Calculated properties

An ordered monolayer of the phosphonic acid C6H7O3P (R-PO(OH)2 → RPO3* + H2, R = phenyl) on bare Cu(100) (3.94 molecules per nm², 2 per cell) was studied in rev-vdW-DF2 (remark: not checked against measurements), where its reaction energy per molecule (from the uncoated surface and the gas, negative if favourable) equals -1.59 eV, its reaction energy per area (from the uncoated surface and the gas, negative if favourable) equals -6.3 eV/nm² and its work function of the uncoated surface equals 4.82 eV.
Within BEEF-vdW on rev-vdW-DF2 geometries, an ordered monolayer of the alcohol C18H38O (R-OH → RO* + H*, R = octadecyl, H* on a surface anion) on bare anatase TiO2(101) (2.58 molecules per nm², 1 per cell) (remark: not checked against measurements; protons moved, so the layer isn't quite the equation's product) is found to have a reaction energy per molecule (from the uncoated surface and the gas, negative if favourable) of -1.85 eV.
Within BEEF-vdW on rev-vdW-DF2 geometries, an ordered monolayer of the amine C12H27N (R-NH2 → RNH2*, R = dodecyl) on bare Ru(0001) (5.29 molecules per nm², 1 per cell) (remark: not checked against measurements) is found to have a reaction energy per molecule (from the uncoated surface and the gas, negative if favourable) of -1.48 eV and a work function of the uncoated surface of 5.23 eV.
Within BEEF-vdW on rev-vdW-DF2 geometries, an ordered monolayer of the thiol C6HF5S (R-SH → RS* + H*, R = pentafluorophenyl, H* on a surface anion) on bare monoclinic HfO2(-111) (2.29 molecules per nm², 1 per cell) (remark: not checked against measurements) is found to have a reaction energy per molecule (from the uncoated surface and the gas, negative if favourable) of -1.60 eV.
An ordered monolayer of the amine C8H19N (R-NH2 → RNH2*, R = octyl) on α-Al₂O₃ (surface orientation (0001), no adsorbates) (molecules packed at 5.11 per nm², 1 to a cell) was studied in optB88-vdW on rev-vdW-DF2 geometries (remark: not checked against measurements), where its reaction energy per molecule (from the uncoated surface and the gas, negative if favourable) equals -2.39 eV.
An ordered monolayer of the carboxylic acid C12H24O3 (R-COOH → RCOO* + ½ H2, R = 11-hydroxyundecyl) on bare W(110) (4.04 molecules per nm², 2 per cell) was studied in optB88-vdW on rev-vdW-DF2 geometries (remark: not checked against measurements), where its reaction energy per molecule (from the uncoated surface and the gas, negative if favourable) equals -3.52 eV.